At the r2SCAN on r2SCAN+rVV10 geometries level, a C atom (bonded to 3 C) of intact adsorbed Pt(MeCp)Me3 on bare Ge(100), with buckled dimers (p(2×2)) (coverage 0.78 per nm²) (remark: partly dissociated, with a bond stretched by over 18%; at best metastable, as a reacted form is lower) shows a Bader charge of C (ground state) of -0.10 e.
According to r2SCAN on r2SCAN+rVV10 geometries, a C atom (bonded to 3 H and In; one of 2 alike) of intact adsorbed (3-dimethylaminopropyl)dimethylindium on bare Cu(111) surface (coverage 1.14 per nm²) (remark: partly dissociated, with a bond stretched by over 18%; at best metastable, as a reacted form is lower) has a Bader charge of C (ground state) of -0.36 e, a Bader charge of C (with the core hole, counting its charge) of -1.20 e and an adsorbate's gain of Bader electrons with the core hole (which overstates the charge transfer) of 0.54.
According to r2SCAN on r2SCAN+rVV10 geometries, a C atom (in C12H10Co2O6; bonded to H, 2 C and 2 Co) of reacted dicobalt hexacarbonyl tert-butylacetylene (rearranged) on clean AlN(10-10) surface (coverage 0.59 per nm²) (remark: other products may be lower; less sure, as electrons probably drifted into a level that the hole pulls down) has a Bader charge of C (with the core hole, counting its charge) of -1.18 e and an adsorbate's gain of Bader electrons with the core hole (which overstates the charge transfer) of 0.30.
At the r2SCAN on r2SCAN+rVV10 geometries level, a C atom (bonded to H and 2 C, and to Si of the surface) of intact adsorbed RuCp2 on clean C54 TiSi2(001) surface (coverage 0.64 per nm²) (remark: the thin slab distorts; the surface is metastable, as it has a lower form; partly dissociated, with a bond stretched by over 18%; a bond of the surface opens) shows a Bader charge of C (ground state) of -0.56 e, a Bader charge of C (with the core hole, counting its charge) of -1.29 e and an adsorbate's gain of Bader electrons with the core hole (which overstates the charge transfer) of 0.66.
At the r2SCAN on r2SCAN+rVV10 geometries level, a C atom (in C16H40N4Ta, which has no bond to the surface; bonded to 3 H and C; one of 9 alike) of reacted Ta(NtBu)(NEt2)3 (turned into C16H40N4Ta (with H from the slab, with no bond to the surface)) on (0001) surface of ruthenium with every fcc hollow occupied by one hydrogen atom (coverage 0.63 per nm²) (remark: other products may be lower; the hole is probably overscreened in this small cell) shows a Bader charge of C (with the core hole, counting its charge) of -1.15 e and an adsorbate's gain of Bader electrons with the core hole (which overstates the charge transfer) of 0.25.
According to r2SCAN on r2SCAN+rVV10 geometries, a C atom (bonded to 3 H and C; 0.6 Å above the adsorbate-free surface's top heavy atom; one of 2 alike) of intact adsorbed AlEt3 on non-crystalline HfO2 carrying 6.7 fluorine atoms per nm² of surface (coverage 0.84 per nm²) (remark: one small patch, and a learned potential made the glass; the surface is metastable, as it has a lower form) has a Bader charge of C (ground state) of 0.01 e, a Bader charge of C (with the core hole, counting its charge) of -1.09 e, an adsorbate's gain of Bader electrons with the core hole (which overstates the charge transfer) of 0.12 and a range of the initial-state C 1s shifts over the like atoms (highest less lowest) of 0.47 eV.
At the DFT (r2SCAN) level, the vacancy-F pair (V_Si–F_C) in 4H-carborundum (4H polytype, charge -3, on the Si site with 4 C at 1.88 to 1.89 Å and the C site with 4 Si at 1.88 to 1.90 Å, atom: C with 3 Si at 1.77 Å, 2.1 Å from the defect) shows a Bader charge of C (ground state) of -2.63 e and a change in the Bader charge of C (from the perfect crystal) of 0.10 e.
At the r2SCAN on r2SCAN+rVV10 geometries level, a C atom (in C3NiO3; bonded to O and Ni; one of 3 alike) of the adsorbed product of the step Ni(CO)4 → Ni(CO)3* + CO* on bare Al(111) surface (coverage 0.91 per nm²) (remark: the product may have lower forms) shows a Bader charge of C (ground state) of 0.89 e, a Bader charge of C (with the core hole, counting its charge) of 0.21 e and an adsorbate's gain of Bader electrons with the core hole (which overstates the charge transfer) of 0.92.
At the r2SCAN on r2SCAN+rVV10 geometries level, a C atom (bonded to 2 H and 2 C; one of 2 alike) of intact adsorbed butanal on bare Co(0001) (coverage 1.19 per nm²) (remark: the hole is probably overscreened in this small cell; a charge-transfer final state, so the main line may lie higher) shows a Bader charge of C (with the core hole, counting its charge) of -1.05 e and an adsorbate's gain of Bader electrons with the core hole (which overstates the charge transfer) of 0.55.
At the r2SCAN on r2SCAN+rVV10 geometries level, a C atom (bonded to 2 H and 2 C; C-C 1.52 Å) of intact adsorbed BuNH2 on bare W(110) surface (coverage 0.88 per nm²) shows a Bader charge of C (ground state) of 0.02 e, a Bader charge of C (with the core hole, counting its charge) of -1.08 e and an adsorbate's gain of Bader electrons with the core hole (which overstates the charge transfer) of 0.33.
According to r2SCAN on r2SCAN+rVV10 geometries, a C atom (in C4F5; bonded to 2 C and F) of reacted hexafluorobutadiene (split into C4F5 (on Si) and F (on Si)) on Si(100)-(2×1) with the dangling bond of every dimer atom saturated by one F (coverage 0.85 per nm²) (remark: other products may be lower) has a Bader charge of C (ground state) of 0.65 e, a Bader charge of C (with the core hole, counting its charge) of -0.52 e and an adsorbate's gain of Bader electrons with the core hole (which overstates the charge transfer) of 0.18.
At the r2SCAN on r2SCAN+rVV10 geometries level, a C atom (in C3H9O4Si; bonded to 2 H, O and C) of the adsorbed product of the step O-SiHMe(OEt)* + O3 → O-SiH(OEt)(OOOMe)* (earlier: SiHMe(OEt)2 binds at O-H and loses OEt as EtOH) on α-cristobalite SiO2(101) with 4.9 single silanols per nm² (coverage 0.61 per nm²) (remark: the product may have lower forms) shows a Bader charge of C (ground state) of 0.51 e, a Bader charge of C (with the core hole, counting its charge) of -0.56 e and an adsorbate's gain of Bader electrons with the core hole (which overstates the charge transfer) of 0.08.
At the r2SCAN on r2SCAN+rVV10 geometries level, a C atom (bonded to 3 H and N; one of 2 alike) of intact adsorbed SiMe3(NMe2) on bare Ta(110) surface (coverage 0.81 per nm²) shows a Bader charge of C (ground state) of 0.23 e, a Bader charge of C (with the core hole, counting its charge) of -0.83 e, an adsorbate's gain of Bader electrons with the core hole (which overstates the charge transfer) of 0.41 and a range of the initial-state C 1s shifts over the like atoms (highest less lowest) of 0.08 eV.
At the r2SCAN on r2SCAN+rVV10 geometries level, a C atom (bonded to 2 H, C and S) of intact adsorbed BuSH on hydroxylated (-111) face of monoclinic-phase ZrO2 bearing 4.5 bridging OH groups per square nanometer (coverage 0.75 per nm²) (remark: at best metastable, as a reacted form is lower; a bond of the surface opens) shows a Bader charge of C (ground state) of -0.08 e, a Bader charge of C (with the core hole, counting its charge) of -1.07 e and an adsorbate's gain of Bader electrons with the core hole (which overstates the charge transfer) of 0.16.
According to r2SCAN on r2SCAN+rVV10 geometries, a C atom (in C8H13Pt; bonded to H, 2 C and Pt) of reacted Pt(MeCp)Me3 (split into C8H13Pt (on Ge and Si) and CH3 (on Si)) on clean p(2×2)-reconstructed Si0.5Ge0.5(100) surface with asymmetric dimers (coverage 0.82 per nm²) (remark: one random arrangement of the alloy; other products may be lower) has a Bader charge of C (ground state) of -0.11 e.
At the r2SCAN on r2SCAN+rVV10 geometries level, a C atom (in C6H16N2Zr; bonded to 3 H and N; one of 2 alike) of the adsorbed product of the step O-H* + O-Zr(NEtMe)3* → (O)2Zr(NEtMe)2* + HNEtMe (earlier: Zr(NEtMe)4 binds at O-H and loses NEtMe as HNEtMe) on OH-terminated amorphous InGaZnO4 (6.9 OH nm⁻²) (coverage 0.86 per nm²) (remark: one small patch, and a learned potential made the glass; the surface is metastable, as it has a lower form; the product may have lower forms) shows a Bader charge of C (ground state) of 0.36 e, a Bader charge of C (with the core hole, counting its charge) of -0.78 e and an adsorbate's gain of Bader electrons with the core hole (which overstates the charge transfer) of 0.11.
According to r2SCAN on r2SCAN+rVV10 geometries, a C atom (in C7H12NOZr; bonded to H, 2 C and Zr; one of 5 alike) of the adsorbed product of the step O-Zr(C5H5)(NMe2)2* + H2O → O-Zr(C5H5)(NMe2)(OH)* + HNMe2 (earlier: ZrCp(NMe2)3 binds at O-H and loses NMe2 as HNMe2) on OH-terminated amorphous Ta2O5 (4.7 OH nm⁻²) (coverage 0.79 per nm²) (remark: one small patch, and a learned potential made the glass; the surface is metastable, as it has a lower form; the product may have lower forms) has a Bader charge of C (ground state) of -0.14 e, a Bader charge of C (with the core hole, counting its charge) of -1.29 e, an adsorbate's gain of Bader electrons with the core hole (which overstates the charge transfer) of 0.11 and a range of the initial-state C 1s shifts over the like atoms (highest less lowest) of 0.16 eV.
According to r2SCAN on r2SCAN+rVV10 geometries, a C atom (bonded to O and 2 C) of intact adsorbed hexafluoroacetylacetone (enol) on clean Cu2O(111) surface (coverage 0.81 per nm²) (remark: another termination may be more stable; the surface is metastable, as it has a lower form; includes a rearrangement of the slab; at best metastable, as a reacted form is lower; less sure, as electrons probably drifted into a level that the hole pulls down) has a Bader charge of C (with the core hole, counting its charge) of -0.22 e and an adsorbate's gain of Bader electrons with the core hole (which overstates the charge transfer) of 0.56.
At the r2SCAN on r2SCAN+rVV10 geometries level, a C atom (bonded to 2 H and 2 C) of intact adsorbed Si(nPr)(OMe)3 on clean TiN(100) surface (coverage 0.56 per nm²) (remark: the hole is probably overscreened in this small cell) shows a Bader charge of C (with the core hole, counting its charge) of -1.07 e and an adsorbate's gain of Bader electrons with the core hole (which overstates the charge transfer) of 0.39.